Task: estimate the hybrid DFT (HSE06) result for a neutral F interstitial in CdZn5SeTe5 (space group P3m1) (36-atom cell, from the pure elements) (remark: doubtful: it includes the strain energy of another functional's geometry).
Answer: energy of formation -1.38 eV

Q: What does PET-OMAD-S (machine-learned potential) give for neutral Zr_W in ZrWO4 (space group #141) (24-atom supercell, elemental reference states)?
A: The energy of formation is -5.79 eV.

Task: estimate the hybrid DFT (HSE06) result for neutral Zn_Ga in Zn3Ga3Al (space group #148) (28-atom supercell, elemental reference states) (remark: doubtful: it includes the strain energy of another functional's geometry).
Answer: energy of formation 0.01 eV

Task: estimate the DFT (LDA) result for neutral S_i in MgTl2SnS4 (space group #121) (32-atom supercell, elemental reference states) (remark: doubtful: it includes the strain energy of another functional's geometry).
Answer: energy of formation 0.34 eV

Task: estimate the DFT (r2SCAN) result for neutral V_O (site 1 of 3) in La2WO6 (space group #14) (36-atom supercell, elemental reference states).
Answer: energy of formation 5.76 eV

Task: estimate the N12 result for neutral V_Zn (site 1 of 3) in CdHg2Zn3Te6 (space group #8) (36-atom supercell, elemental reference states) (remark: doubtful: it includes the strain energy of another functional's geometry).
Answer: energy of formation 2.17 eV

Task: estimate the hybrid DFT (HSE06) result for neutral O_i in cesium manganese trichloride (CsMnCl3) (space group #221) (30-atom supercell, elemental reference states) (remark: doubtful: it includes the strain energy of another functional's geometry).
Answer: energy of formation 1.29 eV

Q: What does r²SCAN+rVV10 give for neutral V_Ge (site 1 of 3) in Ge5Te6 (space group #12) (germanium-rich, 33 atoms/cell) (remark: doubtful: it includes the strain energy of another functional's geometry)?
A: The energy of formation is 0.95 eV.

Task: estimate the hybrid DFT (HSE06) result for neutral V_La in LaY5Al4 (space group #123) (40-atom supercell, elemental reference states) (remark: doubtful: it includes the strain energy of another functional's geometry).
Answer: energy of formation 1.70 eV

Q: What does DFT-PBEsol give for neutral V_Pt in Mg2PtPd (space group #65) (32-atom supercell, elemental reference states)?
A: The energy of formation is 2.09 eV.

Task: estimate the MACE-MPA-0 (machine-learned potential) result for neutral Hf_i in Hf4Bi2AsP (space group #164) (32-atom supercell, elemental reference states).
Answer: energy of formation 3.58 eV

Q: What does PET-OMAD-S (machine-learned potential) give for neutral V_Sn (site 2 of 6) in Si7GeSn6 (space group #44) (28-atom supercell, elemental reference states)?
A: The energy of formation is 1.67 eV.

Task: estimate the r²SCAN+D3(BJ)-ATM result for neutral As_i in Sc2AsTe (space group #194) (32-atom supercell, elemental reference states).
Answer: energy of formation 3.72 eV

Task: estimate the mBEEF result for neutral In_Al (site 1 of 3) in Sc6InAl5 (space group #71) (24-atom supercell, elemental reference states) (remark: doubtful: it includes the strain energy of another functional's geometry).
Answer: energy of formation 0.02 eV

Task: estimate the DFT-PBEsol result for neutral V_La in LaNi4Si (space group #65) (36-atom supercell, elemental reference states).
Answer: energy of formation 4.26 eV

Q: What does DFT-PBEsol give for neutral Pt_Cr in CrPt (space group #123) (chromium-rich, 32 atoms/cell) (remark: not the ground state; doubtful: the cells may be in different spin or electronic states, so their differences needn't come from the stated change)?
A: The energy of formation is -3.64 eV.

Q: What does DFT-PBEsol give for a neutral In vacancy in Au2Zn2In (space group I4/mmm) (25-atom cell, from the pure elements)?
A: The energy of formation is 0.97 eV.

Task: estimate the r²SCAN+rVV10 result for neutral Ge_Se (site 1 of 5) in Sn3Ge2Se10 (space group #164) (45-atom supercell, elemental reference states) (remark: doubtful: it relaxed to a cell whose proportions differ from the given one's by over 8%).
Answer: energy of formation 2.61 eV

Q: What does DFT (r2SCAN) give for a neutral Ni vacancy in Ni3Sb (space group Pm-3n) (32-atom cell, Sb-rich)?
A: The energy of formation is 0.08 eV.

Q: What does DFT-PBEsol give for neutral V_Ga (site 2 of 3) in Ga3AlP3As (space group #25) (32-atom supercell, elemental reference states) (remark: doubtful)?
A: The energy of formation is 4.33 eV.

Task: estimate the hybrid DFT (HSE06) result for neutral V_Y (site 2 of 3) in Y4S3O4 (space group #38) (33-atom supercell, elemental reference states) (remark: doubtful: it includes the strain energy of another functional's geometry).
Answer: energy of formation 11.60 eV

Q: What does vdW-DF-C09 give for neutral V_In (4-fold site) in In3Au3PdSn2 (space group #156) (36-atom supercell, elemental reference states) (remark: doubtful: it includes the strain energy of another functional's geometry)?
A: The energy of formation is 1.01 eV.

Task: estimate the DFT (LDA) result for neutral Rh_Li in LiScRhSb (space group #216) (64-atom supercell, elemental reference states) (remark: doubtful: it includes the strain energy of another functional's geometry).
Answer: energy of formation 1.19 eV

Q: What does DFT (LDA) give for a neutral Al-on-As antisite (site 2 of 2) in Al4PAs3 (space group I-42m) (64-atom cell, from the pure elements) (remark: doubtful: it includes the strain energy of another functional's geometry)?
A: The energy of formation is 3.96 eV.